Computed values

NiTeO4 (P2_1/c), at a temperature of 300 K by r²SCAN+U -> lattice thermal conductivity along the a axis 16 W/m·K, lattice contribution to the b-axis thermal conductivity 17 W/m·K, lattice thermal conductivity along the c axis 24 W/m·K
AgBiMo4O14 (silver bismuth molybdenum oxide) (I4), negative charge carriers (e⁻) by r²SCAN + spin-orbit coupling -> maximum S²σ/τ at 300 K 6.5 ×10¹⁰ W/(m K² s), maximum S²σ/τ at 600 K 9.9 ×10¹⁰ W/(m K² s), maximum S²σ/τ at 900 K 10 ×10¹⁰ W/(m K² s)
tetragonal double perovskite strontium zinc tungstate by hybrid DFT (HSE06) -> electronic contribution to the dielectric constant 4.15, refractive index (RI) 2.04, optical birefringence 0.009, reflectivity below the band gap 0.117, electronic polarisability 15.3 Å³ per formula unit
Na2HoMoO8P (Ibca) by DFT (r2SCAN) (remark: without LO-TO splitting) -> ω_max(Γ) 1150 cm^-1
potassium beryllium phosphate (Pna2_1) by DFT (r2SCAN) -> first moment of the normalized potassium partial phonon density of states 121 cm^-1, first moment of the normalized beryllium partial phonon density of states 665 cm^-1, first moment of the normalized phosphorus partial phonon density of states 662 cm^-1, first moment of the normalized oxygen partial phonon density of states 526 cm^-1
intermetallic La3Au3Bi4 (I-43d) by HSE06 + spin-orbit coupling -> Seebeck coefficient S of the undoped material at 300 K -556 μV K⁻¹, Seebeck coefficient S of the undoped material at 600 K -322 μV K⁻¹, Seebeck coefficient S of the undoped material at 900 K -227 μV K⁻¹
CuNbO3 (copper niobium oxide) (C2/m) by DFT (r2SCAN) (remark: without LO-TO splitting) -> ω_max(Γ) 883 cm^-1
BaSrZn2F8 (barium strontium zinc fluoride) (I-4) by DFT (r2SCAN) -> maximum longitudinal piezoelectric coefficient e33* 0.25 C/m2, hydrostatic piezoelectric strain coefficient (magnitude) 0.0 pC/N, maximum longitudinal piezoelectric voltage coefficient 69.7 mV m/N, largest electromechanical coupling k_t² 0.7 %, largest effective transverse piezoelectric coefficient of a clamped film 0.40 C/m2
intermetallic La2PtAuAl6 (P4mm) by PBEsol + spin-orbit coupling -> phonon energy at which the cumulative resistivity at 77 K reaches 50% of its total 11 meV
calcium titanium oxide (Imma) by hybrid DFT (HSE06) -> electronic contribution to the dielectric constant 5.04, refractive index (RI) 2.24, optical birefringence 0.012, reflectivity below the band gap 0.147, electronic polarisability 7.66 Å³ per formula unit; vs measured: CaTiO3 (Pnma): electronic permittivity = 6 (from n squared); CaTiO3 (perovskite, Pnma): refractive index = 2.34 (at 589 nm), size of the birefringence = 0.017 (at 589 nm)
WSe2 (P-6m2) by r²SCAN+rVV10 and r²SCAN -> wavenumber of the most intense infrared band 248 cm^-1, integrated molar absorption coefficient of the strongest IR band 25.2 km/mol, ΣI_IR 28.5 km/mol, ωLO,max 311 cm^-1
Na2Al2O7B2 (P-31c) by DFT (r2SCAN) -> shortest B–O distance 1.37 Å, shortest Al–O distance 1.72 Å, shortest Na–O distance 2.38 Å